Computed values

Task: estimate the r2SCAN on HSE06 geometries result for Vac_C in 4H-silicon carbide [P6_3mc] (4H polytype, charge -1, spin 1/2, on the quasi-cubic site of C, about Cs symmetry, nucleus: C with 4 Si at 1.86 to 1.89 Å, 1.88 Å from the atom with the most spin, mean of 2 alike) (remark: in a test radical the isotropic part was over 25% off the all-electron value).
Answer: isotropic ¹³C hyperfine coupling a 6.76 MHz and axial ¹³C hyperfine coupling b (A∥ = a + 2b) 1.72 MHz

Task: estimate the r2SCAN on HSE06 geometries result for Vac_C in cubic diamond (carbon) (charge +1, spin 1/2, about C2v symmetry, nucleus: C with 3 C at 1.49 Å, 2.72 Å from the atom with the most spin, mean of 2 alike) (remark: in a test radical the isotropic part was over 25% off the all-electron value).
Answer: isotropic ¹³C hyperfine coupling a -39.1 MHz and axial ¹³C hyperfine coupling b (A∥ = a + 2b) -14.2 MHz

Task: estimate the DD-PBE0 on HSE06 geometries result for C on O's site next to C on Si's site in alpha-quartz SiO2 [P3221] (charge +1, spin 1/2, about C1 symmetry, nucleus: C with 2 O at 1.28 Å and 1 C at 1.45 Å, part of the defect, 1.45 Å from the atom with the most spin).
Answer: isotropic ¹³C hyperfine coupling a -21.9 MHz, axial ¹³C hyperfine coupling b (A∥ = a + 2b) 7.04 MHz and net spin on the atom (in its Voronoi cell) 0.087 electrons

Task: estimate the DD-PBE0 on HSE06 geometries result for the B_Si–C_Si center in β-silicon nitride (charge +1, spin 1, about Cs symmetry, nucleus: C with 3 N at 1.37 to 1.39 Å, part of the defect, 2.85 Å from the atom with the most spin).
Answer: isotropic ¹³C hyperfine coupling a 0.54 MHz, axial ¹³C hyperfine coupling b (A∥ = a + 2b) 0.65 MHz and net spin on the atom (in its Voronoi cell) 0.003 electrons